[LAK ΔSCF on r2SCAN geometries] In-Ga-Zn oxide (amorphous, 1:1:4 metal atomic ratio), O atom (of a hydroxyl; neighbours Ga at 1.92 Å (which has 4 O), Zn at 2.11 Å (5 O), Zn at 2.19 Å (4 O); H at 0.987 Å; 0.99 Å from the defect) at interstitial H (charge -1; as a hydroxyl; nearest metals Ga at 2.5 Å, Zn at 2.6 Å, Zn at 2.6 Å, Zn at 2.9 Å and Ga at 2.9 Å) (remark: a learned potential made the glass; it may ionize in a larger cell; metals trap two of the electrons, and in HSE06 such forms are almost never as stable as charge +1; without the cell's charged background, about 0.2 eV higher per unit of positive charge): ΔBE(O 1s) relative to the O mean in the defect-free film = 1.80 eV
[PBEsol ΔSCF on r2SCAN geometries] alpha-quartz SiO2 (space group P3221), Al on Si's site next to interstitial K, charge 0, atom: O with 1 Si at 1.58 Å, 1 Al at 1.76 Å and 1 K at 2.38 Å, 1.8 Å from the defect (remark: such values missed their lab check): O 1s core-level binding energy shift from the defect-free crystal = -1.11 eV
[HSE06 ΔSCF on r2SCAN geometries] HfZrO4 (space group Pc, no. 7), H(i)–La(Zr) center, polar orthorhombic phase, Hf and Zr in alternate (001) planes, charge 0, atom: O with 1 H at 0.97 Å, 1 Zr at 2.13 Å, 1 Hf at 2.24 Å and 1 La at 2.47 Å, 1.0 Å from the defect (remark: such values missed their lab check): O 1s core-level shift relative to the same site in the perfect crystal = 2.24 eV, O 1s core-level shift with respect to the site-averaged pristine bulk value = 2.01 eV
[PBEsol ΔSCF on HSE06 geometries] amorphous Al2O3 on amorphous InGaZnO4, O atom (bonded to 1 Ga at 1.83 Å, 1 Al at 1.86 Å and 1 Zn at 1.98 Å; 3.0 Å from the defect's centre; 0.8 Å into the amorphous InGaZnO4 from the interface) at a Ga vacancy with added 2 H (charge -1; 2.3 Å into the amorphous InGaZnO4 from the interface) in a stack (remark: atoms' shifts narrowly missed their lab check; one small model of the interface; includes a wider rearrangement of the stack; an unsure alignment; the passivant doesn't stay bonded at the defect): EB − ⟨EB⟩ for O 1s (average taken inside the amorphous InGaZnO4 without the defect) = -0.14 eV, O 1s binding energy shift due to initial-state effects, relative to the line averaged over the interior of the amorphous InGaZnO4 before the defect is introduced = -0.71 eV, core-hole relaxation contribution to the O 1s chemical shift vs. the defect-free a-InGaZnO4 interior average = 0.57 eV
[r2SCAN ΔSCF on HSE06 geometries] amorphous ZrO2 film on amorphous Al2O3, O atom (bonded to 3 Al at 1.81 to 1.83 Å; 2.4 Å from the defect's centre; 3.9 Å into the amorphous Al2O3 from the other interface) at an O vacancy (charge 0; 5.2 Å into the amorphous Al2O3 from the interface) in a stack (remark: atoms' shifts narrowly missed their lab check; one small model of the interface): ΔBE (O 1s, same atom, with defect minus without) = 0.21 eV
[LAK ΔSCF on r2SCAN geometries] amorphous oxide of In and Ga in the atomic ratio 2:1, O atom (neighbours Ga at 1.88 Å (which has 4 O), Ga at 1.91 Å (4 O), In at 2.30 Å (6 O), In at 2.34 Å (6 O); 3.99 Å from the defect) at an O vacancy holding one H (charge +1; as H on metal; the missing O was bonded to 3 In and 1 Ga; nearest metals In at 2.2 Å, In at 2.2 Å, In at 2.2 Å, Ga at 2.3 Å and Ga at 4.0 Å) (remark: not checked against measurements; a learned potential made the glass; without the cell's charged background, about 0.2 eV higher per unit of positive charge): ΔBE(O 1s) relative to the O mean in the defect-free film = 0.50 eV
[r2SCAN ΔSCF on r2SCAN+rVV10 geometries] amorphous Al2O3 with 7.2 F per nm², O atom (bonded to C) of intact adsorbed CO2, coverage 0.90 per nm² (remark: not checked against measurements; one small patch, and a learned potential made the glass; the surface is metastable, as it has a lower form; less sure, as electrons probably drifted into a level that the hole pulls down): O 1s XPS chemical shift referenced to the O atom bonded to C in the free CO2 molecule = 0.93 eV, final-state relaxation contribution to the O 1s chemical shift from oxygen bonded to carbon in the free CO2 molecule = -1.07 eV
[r2SCAN ΔSCF on HSE06+D3(BJ) geometries] single-layer WS2 with an amorphous HfO2 overlayer, O atom (bonded to 2 Hf at 1.92 to 1.98 Å with an angle of 116°; 2.4 Å from the defect's centre; 1.2 Å into the amorphous HfO2 from the interface) at an O vacancy (charge +1; spin moment 1 μB; 3.2 Å into the amorphous HfO2 from the interface) in a stack (remark: atoms' shifts narrowly missed their lab check; one small model of the interface; the mean of any spin-split line): EB − ⟨EB⟩ for O 1s (average taken inside the amorphous HfO2 without the defect) = -0.43 eV